DFT results

Task: estimate the HSE06 result for monoclinic NaAgV2O4F4 (P2/c, monoclinic).
Answer: calculated electronic band gap 3.11 eV

Task: estimate the r2SCAN+rVV10 result for a (0001) slab of ilmenite potassium metaantimonate.
Answer: ionization potential (IP) 4.17 eV

Task: estimate the r2SCAN result for orthorhombic MnFe4Si3 (Amm2, orthorhombic) (transition: Curie).
Answer: ΔE (magnetically ordered → spin-disordered) 110 meV per spin, fraction of the local moment magnitude retained in the spin-disordered state 98 % and pressure change ΔP induced by magnetic disorder 1.3 GPa

Task: estimate the r2SCAN result for a (0 1 0) slab of orthorhombic Nd3As2Se (Immm, orthorhombic).
Answer: surface energy per unit area 0.66 J/m2